First-principles data

compound  symmetry  method  result
Bi3SbS6  Cm  r²SCAN+D4  density 5.83 g/cm³; energy above competing phases 50 meV/atom
Ti2TaC2Bi  P63/mmc  r²SCAN  density 9.98 g/cm³; energy above competing phases 69 meV/atom; cohesive energy 6.49 eV/atom; states at Fermi level 0.47 per eV per atom